{"compound": "C₈H₂₀AsLiO₄", "space_group": "No. 15", "system": "pressurized to 3 GPa", "method": "LDA+SOC", "net magnetic moment μ [μB/atom]": 0.1}
{"compound": "Co2Cu3", "space_group": "R-3m", "method": "PBEsol+SOC", "net magnetic moment μ [μB/atom]": 0.6}
{"compound": "Au₂Co₇", "space_group": "No. 162", "method": "rMS-RPBEl", "net magnetic moment μ [μB/atom]": 1.4}
{"compound": "bismuth chromite", "space_group": "No. 161", "method": "vdW-DF-C09", "remark": "not the ground state", "net magnetic moment μ [μB/atom]": 0.6, "experiment": "BiCrO3 (C2/c): saturation moment per atom 0.01 μB (in a saturating field, approximate weak net moment of antiferromagnet, below 120 K)"}
{"compound": "FeNiPd₂", "space_group": "No. 123", "system": "+2% isotropic strain within the (001) plane", "method": "r²SCAN", "net magnetic moment μ [μB/atom]": 1.2}
{"compound": "FeIrPt₆", "space_group": "No. 139", "system": "+2% isotropic strain within the (001) plane", "method": "LDA", "net magnetic moment μ [μB/atom]": 0.5}
{"compound": "AuMnS₄Zr", "space_group": "No. 74", "method": "r²SCAN", "net magnetic moment μ [μB/atom]": 0.6}
{"compound": "MnS2", "space_group": "Fmm2", "method": "PBEsol", "net magnetic moment μ [μB/atom]": 0.3}
{"compound": "CoNiAl", "space_group": "P3m1", "method": "LDA", "net magnetic moment μ [μB/atom]": 0.5}
{"compound": "IrCo8", "space_group": "I4/mmm", "method": "LDA", "net magnetic moment μ [μB/atom]": 1.3}
{"compound": "PuIn3", "space_group": "P4/mmm", "method": "PBEsol", "remark": "not the ground state", "net magnetic moment μ [μB/atom]": 0.0}
{"compound": "Co₄FePt", "space_group": "No. 191", "system": "+1.5% shear, axes [0001] and [112̄0]", "method": "HSE06", "net magnetic moment μ [μB/atom]": 1.9}